| Crystal | Space group | Functional | Remark | Formation energy [eV per atom] |
|---|---|---|---|---|
| orthorhombic ZrP2S6 | Fdd2, No. 43 | PBEsol | - | -0.69 |
| orthorhombic CsGdHgSe3 | Cmcm, No. 63 | PBE+U | - | -1.47 |
| Li2GeS3 | Cc | LDA | - | -0.99 |
| orthorhombic MgCd4SSe4 | Imm2, No. 44 | PET-MAD-S 1.6+D3(BJ) (machine-learned potential) | - | -0.92 |
| ZnHgAsBr | P3m1 | SevenNet-l3i5 (machine-learned potential) | - | -0.28 |
| tetragonal SnSiS4 | I-4, No. 82 | PBEsol | - | -0.51 |
| tetragonal Rb3NbO8 | I-42m, No. 121 | SevenNet-0 (machine-learned potential) | - | -1.39 |
| ZrPtS4 | P-1 | r2SCAN+SOC | doubtful: it includes the strain energy of another functional's geometry | -1.07 |
| rhombohedral MgZn3O4 | R-3m, No. 166 | PBE+D3(BJ) | doubtful: it includes the strain energy of another functional's geometry | -1.70 |
| NbPt2Te6 | C2/m | PBE+D3(BJ) | - | -0.26 |
| hexagonal MoPdGe | P-62m, No. 189 | PET-OMAD-S (machine-learned potential) | - | -0.19 |
| monoclinic W2MoGe2Si4 | C2/m, No. 12 | MS2 | doubtful: it includes the strain energy of another functional's geometry | -0.20 |
| rhombohedral TaAsCl | R3m, No. 160 | PBEsol | doubtful: it includes the strain energy of another functional's geometry | -0.62 |
| monoclinic SbGaNAs | Pm, No. 6 | PBE | - | 0.16 |
| rhombohedral IrCu5 | R-3m, No. 166 | PBEsol | - | 0.43 |
| tetragonal IrCo4 | I4/mmm, No. 139 | PBE | doubtful: it includes the strain energy of another functional's geometry | 0.08 |
| orthorhombic KAuZrS3 | Cmcm, No. 63 | PBE | - | -1.11 |
| triclinic Li2BiAsF12 | P-1, No. 2 | r2SCAN+SOC | doubtful: it includes the strain energy of another functional's geometry | -2.42 |
| trigonal Na2CuClBr2 | P3m1, No. 156 | r2SCAN+D3(BJ) | doubtful: it includes the strain energy of another functional's geometry | -1.44 |
| trigonal NbSi7C8 | P3m1, No. 156 | SevenNet-l3i5 (machine-learned potential) | - | -0.18 |
| monoclinic AlInGa2O6 | Cm, No. 8 | PBE | - | -1.98 |
| tetragonal Mn2CoPd | P4/mmm, No. 123 | LDA | doubtful: it includes the strain energy of another functional's geometry | 0.21 |
| hexagonal SnSSe | P-6m2, No. 187 | PBE+D3(BJ) | - | -0.19 |
| rhombohedral Na2Sb2O3S3 | R3, No. 146 | r²SCAN | - | -0.88 |